DFT results

[transition-state theory on r2SCAN+rVV10] α-cristobalite SiO2(101) with 4.9 single Si-OH groups per nm², reaction O-SiCl3* + NH3 → O-SiCl2(NH2)* + HCl (co-reactant's ligand exchange; following O-H* + SiCl4 → O-SiCl3* + HCl; the grafted Si is bonded to one O of the surface), 1.63 nm² supercell (remark: this method missed its lab check on barriers; the products lie above the transition state): log10 of the rate of crossing the barrier in s⁻¹ (from the gas at 1 Torr, per free site, 100 °C) = 3.9, log10 of the rate of crossing the barrier in s⁻¹ (from the gas at 1 Torr, per free site, 200 °C) = 3.7, log10 of the rate of crossing the barrier in s⁻¹ (from the gas at 1 Torr, per free site, 300 °C) = 3.6, log10 of the rate of crossing the barrier in s⁻¹ (from the gas at 1 Torr, per free site, 400 °C) = 3.6, log10 of the rate constant of crossing the barrier in s⁻¹ (from the adsorbed state, 100 °C) = 5.2, log10 of the rate constant of crossing the barrier in s⁻¹ (from the adsorbed state, 200 °C) = 6.9
[transition-state theory on HSE06-D3(BJ)//r2SCAN+rVV10] Si(111) surface with each topmost Si atom bonded to one H atom, etch step (*Si)3Si• + CF3I(g) → (*Si)3SiI + CF3(g) (the dangling bond taking I from CF3I), cell area 1.15 nm² (remark: this method missed its lab check on barriers; a barrierless path may exist; semilocal DFT tends to lower or remove radicals' barriers): log10 of the rate of crossing the barrier in s⁻¹ (from the gas at 1 Torr, per free site, 25 °C) = 0.6, log10 of the rate of crossing the barrier in s⁻¹ (from the gas at 1 Torr, per free site, 250 °C) = 1.1, log10 of the rate of crossing the barrier in s⁻¹ (from the gas at 1 Torr, per free site, 600 °C) = 1.6, log10 of the rate constant of crossing the barrier in s⁻¹ (from the adsorbed state, 25 °C) = 6.0, log10 of the rate constant of crossing the barrier in s⁻¹ (from the adsorbed state, 250 °C) = 8.9, log10 of the rate constant of crossing the barrier in s⁻¹ (from the adsorbed state, 600 °C) = 10.4